DFT results

Task: estimate the r2SCAN result for an O atom (bonded to 2 In and 2 Zn at 1.97 to 2.20 Å) in a-InGaZnO4 (cooling rate 270 K/ps) (undefected host, quenched structure no. 5) (remark: such values missed their lab check; a learned potential made the glass).
Answer: oxygen-17 quadrupolar coupling C_Q -2.56 MHz and quadrupolar asymmetry parameter ηQ 0.85